Q: What does PBE0-D3(BJ) give for the gas-phase reaction InMe2(NC4H8) → InMe2 + NC4H8 (NC4H8: pyrrolidino) (remark: not checked against measurements)?
A: The bond dissociation enthalpy at 298 K is 241.6 kJ/mol and the reaction entropy at 298 K and 1 bar is 179 J/(mol K).

Q: What does PBE0-D3(BJ) give for the gas-phase reaction AlMe3(OH2) → AlMe3 + H2O (remark: this method missed its lab check)?
A: The bond dissociation enthalpy at 298 K is 64.0 kJ/mol and the reaction entropy at 298 K and 1 bar is 132 J/(mol K).

Task: estimate the ωB97M-V//PBE0-D3(BJ) result for the gas-phase reaction HfEtCl3 → HfEtCl2 + Cl (remark: not checked against measurements).
Answer: bond dissociation enthalpy at 298 K 526.7 kJ/mol, Gibbs energy of reaction at 298 K and 1 bar 484 kJ/mol, Gibbs energy of reaction at 500 K and 1 bar 454 kJ/mol and Gibbs energy of reaction at 700 K and 1 bar 425 kJ/mol

Q: What does ωB97M-V//PBE0-D3(BJ) give for the gas-phase reaction AlCl2(dmp) → AlCl2 + dmp (dmp: 3-dimethylaminopropyl) (remark: not checked against measurements)?
A: The bond dissociation enthalpy at 298 K is 476.2 kJ/mol, the Gibbs energy of reaction at 298 K and 1 bar is 410 kJ/mol, the Gibbs energy of reaction at 500 K and 1 bar is 365 kJ/mol and the Gibbs energy of reaction at 700 K and 1 bar is 321 kJ/mol.

Task: estimate the r2SCAN-D4//PBE0-D3(BJ) result for the gas-phase reaction Fe(mmp)2 → Fe(mmp) + mmp (mmp: 1-methoxy-2-methyl-2-propoxo) (remark: not checked against measurements).
Answer: bond dissociation enthalpy at 298 K 426.1 kJ/mol

Q: What does CCSD(T)//PBE0-D3(BJ) give for the gas-phase reaction TiCl4(PMe3) → TiCl4 + PMe3 (remark: not checked against measurements)?
A: The bond dissociation enthalpy at 298 K is 80.0 kJ/mol.

Q: What does r2SCAN-D4//PBE0-D3(BJ) give for the gas-phase reaction LaCp3(SMe2) → LaCp3 + Me2S (remark: not checked against measurements)?
A: The bond dissociation enthalpy at 298 K is 67.2 kJ/mol.

Q: What does ωB97M-V//PBE0-D3(BJ) give for the gas-phase reaction Zr(iBu)(NMe2)3 → Zr(NMe2)3 + iBu (remark: not checked against measurements)?
A: The bond dissociation enthalpy at 298 K is 299.0 kJ/mol, the Gibbs energy of reaction at 298 K and 1 bar is 241 kJ/mol, the Gibbs energy of reaction at 500 K and 1 bar is 200 kJ/mol and the Gibbs energy of reaction at 700 K and 1 bar is 158 kJ/mol.

Task: estimate the CCSD(T)//PBE0-D3(BJ) result for the gas-phase reaction W(C6H6)2 → W(C6H6) + C6H6 (remark: not checked against measurements; a ground state's spin is unsure).
Answer: bond dissociation enthalpy at 298 K 402.1 kJ/mol

Q: What does ωB97M(2)//PBE0-D3(BJ) give for the gas-phase reaction NbEtCl4 → NbCl4 + Et (remark: not checked against measurements)?
A: The bond dissociation enthalpy at 298 K is 161.1 kJ/mol.

Task: estimate the ωB97M-V//PBE0-D3(BJ) result for the gas-phase reaction BH2Me → BHMe + H (remark: not checked against measurements).
Answer: bond dissociation enthalpy at 298 K 439.8 kJ/mol, Gibbs energy of reaction at 298 K and 1 bar 405 kJ/mol, Gibbs energy of reaction at 500 K and 1 bar 381 kJ/mol and Gibbs energy of reaction at 700 K and 1 bar 356 kJ/mol

Task: estimate the r2SCAN-D4//PBE0-D3(BJ) result for the gas-phase reaction In(guan)3 → In(guan)2 + guan (guan: N,N'-diisopropyl-2-dimethylamidoguanidinato) (remark: not checked against measurements).
Answer: bond dissociation enthalpy at 298 K 299.5 kJ/mol

Task: estimate the CCSD(T)//PBE0-D3(BJ) result for the gas-phase reaction Ag(hfac)(py) → Ag(hfac) + pyridine (hfac: hexafluoroacetylacetonato, py: pyridine) (remark: not checked against measurements).
Answer: bond dissociation enthalpy at 298 K 123.4 kJ/mol

Q: What does ωB97M-V//PBE0-D3(BJ) give for the gas-phase reaction Pb(NEt2)2 → Pb(NEt2) + NEt2 (remark: not checked against measurements)?
A: The bond dissociation enthalpy at 298 K is 179.7 kJ/mol, the Gibbs energy of reaction at 298 K and 1 bar is 121 kJ/mol, the Gibbs energy of reaction at 500 K and 1 bar is 80 kJ/mol and the Gibbs energy of reaction at 700 K and 1 bar is 38 kJ/mol.

Q: What does r2SCAN-D4//PBE0-D3(BJ) give for the gas-phase reaction InMe2(OSiH3) → InMe2 + OSiH3 (remark: not checked against measurements)?
A: The bond dissociation enthalpy at 298 K is 397.5 kJ/mol.

Task: estimate the CCSD(T)//PBE0-D3(BJ) result for the gas-phase reaction SiBr → Si + Br.
Answer: bond dissociation enthalpy at 298 K 353.5 kJ/mol

Task: estimate the ωB97M-V//PBE0-D3(BJ) result for the gas-phase reaction Co(C2H4)(CO)2(NO) → Co(C2H4)(CO)(NO) + CO (remark: this method missed its lab check; the functionals disagree widely; spin-contaminated).
Answer: bond dissociation enthalpy at 298 K 76.9 kJ/mol, Gibbs energy of reaction at 298 K and 1 bar 32 kJ/mol, Gibbs energy of reaction at 500 K and 1 bar 0.0 kJ/mol and Gibbs energy of reaction at 700 K and 1 bar -32 kJ/mol

Q: What does ωB97M-V//PBE0-D3(BJ) give for the gas-phase reaction WO2(OEt)2 → WO2(OEt) + OEt (remark: not checked against measurements)?
A: The bond dissociation enthalpy at 298 K is 434.7 kJ/mol, the Gibbs energy of reaction at 298 K and 1 bar is 378 kJ/mol, the Gibbs energy of reaction at 500 K and 1 bar is 337 kJ/mol and the Gibbs energy of reaction at 700 K and 1 bar is 297 kJ/mol.

Q: What does ωB97M-V//PBE0-D3(BJ) give for the gas-phase reaction Fe(nacnac)3 → Fe(nacnac)2 + nacnac (nacnac: N,N'-dimethyl-2,4-pentanediiminato) (remark: not checked against measurements; the functionals disagree widely; a ground state's spin is unsure)?
A: The bond dissociation enthalpy at 298 K is 159.8 kJ/mol, the Gibbs energy of reaction at 298 K and 1 bar is 67 kJ/mol, the Gibbs energy of reaction at 500 K and 1 bar is 7 kJ/mol and the Gibbs energy of reaction at 700 K and 1 bar is -51 kJ/mol.

Task: estimate the CCSD(T)//PBE0-D3(BJ) result for the gas-phase reaction Mo(MeCp)(CO)2(NO) → Mo(MeCp)(CO)(NO) + CO.
Answer: bond dissociation enthalpy at 298 K 202.9 kJ/mol

Task: estimate the PBE0-D3(BJ) result for the gas-phase reaction HfCl3(SH) → HfCl3 + SH (remark: not checked against measurements).
Answer: bond dissociation enthalpy at 298 K 385.0 kJ/mol and reaction entropy at 298 K and 1 bar 137 J/(mol K)

Q: What does ωB97M(2)//PBE0-D3(BJ) give for the gas-phase reaction Fe(CO)4(thf) → Fe(CO)4 + THF (thf: tetrahydrofuran) (remark: this method missed its lab check; far from the other functionals; a ground state's spin is unsure)?
A: The bond dissociation enthalpy at 298 K is 143.4 kJ/mol.

Task: estimate the ωB97M(2)//PBE0-D3(BJ) result for the gas-phase reaction ZnH(NH2) → Zn(NH2) + H.
Answer: bond dissociation enthalpy at 298 K 344.2 kJ/mol

Q: What does CCSD(T)//PBE0-D3(BJ) give for the gas-phase reaction AlMe2(tBu) → AlMe2 + tBu (remark: not checked against measurements)?
A: The bond dissociation enthalpy at 298 K is 293.0 kJ/mol.

Task: estimate the PBE0-D3(BJ) result for the gas-phase reaction Si(NMe2)3(OMe) → Si(NMe2)3 + OMe (remark: not checked against measurements).
Answer: bond dissociation enthalpy at 298 K 473.2 kJ/mol and reaction entropy at 298 K and 1 bar 190 J/(mol K)

Task: estimate the ωB97M(2)//PBE0-D3(BJ) result for the gas-phase reaction GaMe2F → GaMeF + Me (remark: not checked against measurements).
Answer: bond dissociation enthalpy at 298 K 318.9 kJ/mol

Q: What does CCSD(T)//PBE0-D3(BJ) give for the gas-phase reaction GaH2(SiMe3) → GaH2 + SiMe3 (remark: not checked against measurements)?
A: The bond dissociation enthalpy at 298 K is 291.6 kJ/mol.

Task: estimate the PBE0-D3(BJ) result for the gas-phase reaction InCl2(Me-amd) → InCl(Me-amd) + Cl (Me-amd: N,N'-dimethylacetamidinato) (remark: not checked against measurements).
Answer: bond dissociation enthalpy at 298 K 389.3 kJ/mol and reaction entropy at 298 K and 1 bar 135 J/(mol K)

Q: What does ωB97M-V//PBE0-D3(BJ) in PySCF give for the gas-phase reaction ZrCl2 → ZrCl + Cl (remark: not checked against measurements; a ground state's spin is unsure; spin-orbit coupling is treated only roughly)?
A: The bond dissociation enthalpy at 298 K is 521.8 kJ/mol.

Task: estimate the CCSD(T)//PBE0-D3(BJ) result for the gas-phase reaction MgHCl → MgCl + H (remark: not checked against measurements).
Answer: bond dissociation enthalpy at 298 K 291.6 kJ/mol

Q: What does PBE0-D3(BJ) give for the gas-phase reaction SiMe3Et → SiMe3 + Et?
A: The bond dissociation enthalpy at 298 K is 350.9 kJ/mol and the reaction entropy at 298 K and 1 bar is 187 J/(mol K).

Q: What does PBE0-D3(BJ) give for the gas-phase reaction AlMeCl2 → AlCl2 + Me (remark: not checked against measurements)?
A: The bond dissociation enthalpy at 298 K is 336.8 kJ/mol and the reaction entropy at 298 K and 1 bar is 151 J/(mol K).